Calculated properties

With DFT (r2SCAN), we obtain for wz-CdSe (P6_3mc) with 1.39% Cl substitution on the Se sublattice, 2.4×10²⁰ cm⁻³ (periodic array of neutral dopants, at the undoped r2SCAN+rVV10 lattice, site symmetry 3m) (remark: not checked against measurements) a mean nearest-neighbor distance of Cl of 2.799 Å, a shortest nearest-neighbor distance of Cl of 2.794 Å, a longest nearest-neighbor distance of Cl of 2.813 Å, a displacement of Cl from the lattice site of 0.00 Å and a mean nearest-neighbor distance of the replaced atom in the undoped host of 2.642 Å.